Calculated properties

Q: What does DFT (r2SCAN) give for Mo on the Si site at the Σ11 (113)[1-10] symmetric tilt grain boundary of fluorite-structured CoSi2 (with 1.07 solute atoms per square nanometre) (remark: not checked against measurements)?
A: The energy of segregation from the same kind of site in bulk CoSi2 to the most stable site (negative if bound) is -0.27 eV.